Simulation summary

Co2MgTa2 in P4/mbm was studied in r2SCAN, where its resistivity–mean free path product along the worst axis equals 34.7 ×10⁻¹⁶ Ω m².
Within r2SCAN, InIrMg3 in P21/m is found to have a resistivity–mean free path product along the worst axis of 23.1 ×10⁻¹⁶ Ω m².